Simulation summary

tetragonal PrZrSb (praseodymium zirconium antimonide) (I4/mmm) by r2SCAN+rVV10 (remark: 4f moments left out) => net magnetization 0.13 μB/atom